DFT results

Within r2SCAN, PtPd$_3$Ge$_4$ (Pm) is found to have a calculated VBM–CBM gap of 0.0 eV.